Computed values

crystal  space group  case  functional  remark  result  measured
tetragonal LaYO2Te  I4mm  -2.4% biaxial strain in the (001) plane, other dimensions held  HSE06 hybrid DFT  -  calculated bandgap 2.31 eV  -
monoclinic PtNb2S4Se2  C2/m  +1.2% biaxial strain in the (010) plane  r²SCAN+D3(BJ)  -  V/N 20.6 Å³ per atom  -
tetragonal Pb5GeSe3S3  P4/mmm  -  DFT (PBEsol)  -  wavenumber of the lowest-lying optical phonon at the Brillouin zone centre (negative if imaginary) -96.29 cm⁻¹  -
orthorhombic FeCo  Pnma  -  HSE06 hybrid DFT  -  calculated bandgap 0.00 eV  FeCo (phase not stated): band gap 0 eV (metallic, no gap)
monoclinic Ba2SnSe2S2  P2_1/m  -  DFT (PBEsol)  doubtful  electron effective mass m* 0.33 m_e  -
Ag4NiPtSe4  Cm  -  SevenNet-l3i5 (machine-learned potential)  -  formation energy -0.13 eV per atom  -
orthorhombic LaIrCu  Imma  -  DFT (PBEsol)  -  formation energy -0.45 eV per atom  -
monoclinic Mo5Ru3Ni2  Cm  at 10 GPa  BEEF-vdW  -  density of electronic states g(E) within roughly 0.2 eV on either side of the Fermi level 0.928 states/eV per atom  -
La2GeBr2  P-3m1  +2.25% shear strain between [1-100] and [11-20]  rev-vdW-DF2  -  strain energy Es 1.130 meV/atom; shear stress 0.497 GPa  -
HgAsP  R3m  -  HSE06 hybrid DFT  doubtful: it relaxed to a cell whose proportions differ from the given one's by over 8%  elastic constant C44 1.85 GPa; ν_VRH 0.235  -
monoclinic Fe3Pt2Ni  C2/m  at 6 GPa  EAM (force field)  -  V/N 11.7 Å³ per atom  -
Pb2SeBr2  R-3m  -1.2% uniaxial strain along [1-100]  HSE06 hybrid DFT  -  calculated Eg (direct) 2.034 eV  -
trigonal Ti2MnF9  P-3m1  -  DFT (PBEsol)  -  polycrystalline transverse sound velocity 3.406 km s⁻¹; ΘD (elastic) 459.2 K  -
monoclinic Au6In2Ag  C2/m  -  DFT-LDA  -  density of electronic states g(E) within roughly 0.2 eV on either side of the Fermi level 0.257 states/eV per atom  -
rhombohedral Cs2SrS2O8  R-3m  -  DFT (PBEsol)  -  electron effective mass m* 0.46 m_e  -
tetragonal Al3PAs2  I-4m2  -  WC  doubtful  electron effective mass m* 0.31 m_e  -